Simulation summary

Formula, Symmetry, Method, Result
MnZnSe₂, "R3m, #160", r2SCAN, site-averaged Mn spin moment (incl. induced contributions) 4.87 μB
PdEuGe, "P2₁/c, #14", r²SCAN+U, site-averaged Eu spin moment (incl. induced contributions) 7.06 μB